First-principles data

Task: estimate the r2SCAN + dilute-defect thermodynamics result for an added Lu atom in LuAl3 (space group Pm-3m) (having replaced one Al by kick-out, that Al pushed off its site) (remark: not checked against measurements).
Answer: effective formation energy at low temperature (stoichiometric crystal) 3.99 eV